GGA-PBEsol gives InGa3BNP4 (Cm) a nearest-neighbor distance averaged over Ga atoms of 2.229 Å and a nearest-neighbor distance averaged over In atoms of 2.238 Å.

WC gives the (110) surface of Mg2AuAg (Fm-3m) (9.2 Å film) (remark: doubtful: it includes the strain energy of another functional's geometry) a surface energy of 0.98 J/m^2.

r²SCAN+D3(BJ) gives the point defect Vac_I⁰ in trigonal NbVI6 (P-31m) (24-atom cell, from the pure elements) an E_form of 2.24 eV.

r2SCAN meta-GGA gives a neutral Ag vacancy (next to 4 Ag, 8 Ba and 2 Pd) in Ba6PdAg5 (C2/m) (36-atom cell) a density of states within about 0.4 eV of the Fermi energy of 0.762 states/eV per atom.

HSE06+D3(BJ) predicts that monoclinic V2Sn2S5Se3 (Cm) (remark: doubtful: the cells may be in different spin or electronic states, so their differences needn't come from the stated change) has a largest local spin magnetic moment μ_spin of 1.700 Bohr magnetons.

r2SCAN meta-GGA predicts that the point defect O_i⁰ in tetragonal Ag15InSn4 (P4/mmm) (40-atom cell, from the pure elements) (remark: doubtful) has an E_form of -0.55 eV.

HSE06 hybrid DFT gives a (100)-oriented film of BaRuZnP (about 8 Å thick (on the ordered crystal's own axes)) a density of states within about 0.2 eV of the Fermi energy of 0.355 states/eV per atom.

GGA-PBEsol predicts that the (1 0 0) facet of tetragonal MoRh2Co (I4/mmm) (7.5 Å film) has a density of states within about 0.2 eV of the Fermi energy of 1.243 states/eV per atom, a spin polarization P close to the Fermi level of -19.66 % and a largest local spin magnetic moment μ_spin of 1.485 Bohr magnetons.

MEAM (force field) gives the (1 0 0) facet of tetragonal Y3Pd2 (P4/mbm) (15.4 Å film) a surface energy of 2.49 J/m^2.

vdW-DF-C09 gives the (0001) facet of hexagonal Nb3Se4 (P6_3/m) (5.1 Å film) (remark: doubtful) a vacuum work function of 4.34 eV.

r2SCAN meta-GGA predicts that Ba2BiTaO6 (R-3) has a lattice parameter a of 6.096 Å and a unit-cell edge length c of 14.71 Å.

r2SCAN meta-GGA predicts that a (100)-oriented film of Fe2RhAu (about 8 Å thick ({110} on the underlying tetragonal axes), with Ag for the outermost Au) has a magnetization M of 1.78 Bohr magnetons per atom.